Calculated properties

r2SCAN gives MgPa4O10 [I4/m] a Mg root mean square displacement (1D RMSD) at 0 K of 0.077 angstrom, a Pa root mean square displacement (1D RMSD) at 0 K of 0.025 angstrom and an O root mean square displacement (1D RMSD) at 0 K of 0.058 angstrom.
r2SCAN+rVV10 predicts that PtGeSe4 [C2/m] has a Pt root mean square displacement (1D RMSD) at 0 K of 0.028 angstrom, a Ge root mean square displacement (1D RMSD) at 0 K of 0.041 angstrom and a Se root mean square displacement (1D RMSD) at 0 K of 0.040 angstrom.